With DFT-LDA, we obtain for the (112) face of Zr2PdSb3 in P-4m2, No. 115 a work function of 4.59 eV.
With DD-RSH-CAM with spin-orbit coupling, we obtain for Sr3Al2O6 in C2/c a calculated excess of the least direct gap over the band gap by DD-RSH-CAM of 0.01 eV.